With PET-OMat-S (machine-learned potential), we obtain for monoclinic HfNb2TaC4 (No. 10) a cell volume per atom of 11.6 A^3/atom.
With PET-OMat-S+D3(BJ) (machine-learned potential), we obtain for monoclinic AgHg2ScSe3S (No. 8) a VRH shear modulus G of 8.34 GPa, a Young's modulus (Voigt–Reuss–Hill average) of 23.64 GPa, a Poisson's ratio (Hill) of 0.416, a polycrystalline longitudinal elastic wave velocity v_l of 3.044 km/s, a transverse elastic wave velocity in the polycrystal of 1.153 km/s and a θ_D from the mean sound velocity of 129.5 K.